Computed values

compound	symmetry	case	functional	remark	E$_{form}$ [eV/atom]	lab value
cubic CsPbBr3	Pm-3m	-	DFT-LDA	doubtful: it includes the strain energy of another functional's geometry	-1.50	-
Ag2 In1 Lu1	Fm-3m	-	PET-OMAD-S (machine-learned potential)	-	-0.32	-
TaNbN2	C2	-	PET-OMat-S+D3(BJ) (machine-learned potential)	-	-1.25	-
Co8Sb3As	P4mm	spins ferromagnetic	DFT-LDA	doubtful: it includes the strain energy of another functional's geometry	0.09	-
Ru6 Ta5 Ti1	P2/m	-	MACE-MPA-0 (machine-learned potential)	-	-0.43	-
molybdenum disulphide	-	2D sheet	rSCAN	doubtful: it includes the strain energy of another functional's geometry	-0.82	-
Fe1 Ni1 V6	Pm-3	-	optB88-vdW	-	-0.19	-
Al2 Hg1 O6 Si1	P-3m1	-	rSCAN	doubtful: it includes the strain energy of another functional's geometry	-2.22	-
Hf1 N6 Nb1 Zr4	Cm	-	r2SCAN meta-GGA	-	-1.86	-
Ga1 In1 O3	R3c	-	r²SCAN+rVV10	doubtful: it includes the strain energy of another functional's geometry	-2.02	-
B3 Co4	C2/c	-	r2SCAN meta-GGA	doubtful: it includes the strain energy of another functional's geometry	-0.16	-
GeAl	Cmmm	-	r2SCAN meta-GGA	doubtful: it includes the strain energy of another functional's geometry	0.32	-
Gd1 In1 Pb1	P6$_3$/mmc	-	PET-OMat-S (machine-learned potential)	-	-0.32	-
Li4 Nb1 O8 Zn3	R-3m	-	r2SCAN meta-GGA	doubtful: it includes the strain energy of another functional's geometry	-2.01	-
Mg6 S5 Se1	P3m1	-	DFT (PBE)	-	-1.40	-
Ca2 Nb1 O6 Sc1	Pmm2	-	SevenNet-0 (machine-learned potential)	-	-3.01	-
CrPtAs	P-62m	-	r2SCAN meta-GGA	doubtful: it includes the strain energy of another functional's geometry	-0.30	-
rock-salt hafnium nitride	Fm-3m	-	DFT (PBE)	-	-1.71	formation enthalpy = -88.2 kcal/mol, or -1.91 eV/atom (B1, 298 K)
Nb2 P3 Ta1	I4/mmm	-	DFT (PBEsol)	-	-0.62	-
HgZnTe2	R3m	-	DFT (PBE)	doubtful: it includes the strain energy of another functional's geometry	-0.28	-
Ge2 Mn1 Pr2	P4/mbm	-	DFT (PBE)	-	-0.53	-
InGa3S4	P3m1	-	SevenNet-l3i5+D3(BJ) (machine-learned potential)	-	-0.67	-
MnOsCoNi5	Pmm2	-	MACE-MPA-0 (machine-learned potential)	-	0.03	-
tin nitride	I-43d	-	DFT-LDA	doubtful: it includes the strain energy of another functional's geometry	0.06	-
In6PAs4Sb	Pm	-	r2SCAN meta-GGA	-	-0.35	-
O6 Pb2 Ti1 Zr1	P4/mcc	-	r2SCAN meta-GGA	doubtful: it includes the strain energy of another functional's geometry	-2.60	-
Pb3 S2 Se1	I4/mmm	-	PET-OMAD-S (machine-learned potential)	-	-0.54	-
KMn7O12	Im-3	-	PBE+U	-	-1.94	-
Au3 Bi1 In2	C2/m	-	WC	-	0.00	-
B1 Fe2 Nb1 Ti3	Fd-3m	-	DFT (PBE)	-	-0.18	-
ordered InSe$_{0.5}$S$_{0.5}$	P3m1	-	PBE+D3(BJ)	-	-0.53	-
GaAl2P2As	Imm2	-	PBE+D3(BJ)	doubtful: it includes the strain energy of another functional's geometry	-0.47	-